Compound, Space group, Case, Theory, Remark, Principal ⁶⁹Ga hyperfine value (smallest in size) [MHz], Principal ⁶⁹Ga hyperfine value (middle in size) [MHz], Principal ⁶⁹Ga hyperfine value (largest in size) [MHz]
α-Al2O3, R-3c, "Ga on Al's site next to Hf on Al's site, charge 0, spin 1/2, about C3 symmetry, nucleus: Ga with 3 O at 1.87 Å, part of the defect and with the most spin", HSE06, this charge is never the stable one; the isotropic part lacks core polarization, 3780, 3780, 4002
wurtzite gallium nitride, "P6_3mc, No. 186", "indium–cadmium defect pair (In_Ga–Cd_Ga), charge 0, spin 1/2, about Cs symmetry, nucleus: Ga with 4 N at 1.94 to 1.95 Å, 4.36 Å from the atom with the most spin, mean of 2 alike", HSE06, the isotropic part lacks core polarization, -9.28, -11.3, -11.6
cubic gallium arsenide, -, "interstitial titanium atom, charge +1, spin 3/2, about Td symmetry, nucleus: Ga with 4 As at 2.45 to 2.46 Å, 8.39 Å from the atom with the most spin, mean of 24 alike", HSE06, the isotropic part lacks core polarization, 1.47, 1.50, 1.78
4H-SiC, P63mc, "Ga on Si's site next to Mg on Si's site, 4H polytype, charge -1, spin 1, on the hexagonal site of Si and the quasi-cubic site of Si, about C1 symmetry, nucleus: Ga with 4 C at 1.98 to 1.99 Å, part of the defect, 1.98 Å from the atom with the most spin", HSE06, the ground state is unsure; the isotropic part lacks core polarization, -42.9, -49.6, -51.9
cubic gallium phosphide, -, "substitutional palladium impurity at the gallium site, charge 0, spin 3/2, about Td symmetry, nucleus: Ga with 4 P at 2.36 Å, 7.7 Å from the atom with the most spin, mean of 12 alike", HSE06, the ground state is unsure; the isotropic part lacks core polarization, 2.90, 2.94, 4.49
beta-Ga2O3, C2/m, "vanadium (V, which isn't a vacancy) on Ga's site, charge 0, spin 1, on the Ga site with 6 O at a mean 2.00 Å, about Cs symmetry, nucleus: Ga with 4 O at 1.83 to 1.86 Å, 3.43 Å from the atom with the most spin, mean of 2 alike", HSE06, the isotropic part lacks core polarization, 5.49, 5.57, 7.37
α-quartz SiO2, P3221, "Ga on Si's site next to Ge on Si's site, charge +1, spin 1, about C1 symmetry, nucleus: Ga with 4 O at 1.73 to 1.95 Å, part of the defect, 1.95 Å from the atom with the most spin", HSE06, the isotropic part lacks core polarization, -69.0, -71.6, -73.5
HfZrO4 (HZO), "Pc, No. 7", "scandium–gallium defect pair (Sc_Hf–Ga_Hf), polar orthorhombic phase, Hf and Zr in alternate (001) planes, charge -1, spin 1/2, about C1 symmetry, nucleus: Ga with 6 O at 1.98 to 2.06 Å, part of the defect, 2.0 Å from the atom with the most spin", HSE06, this charge is never the stable one; the isotropic part lacks core polarization, -90.6, -92.8, -94.1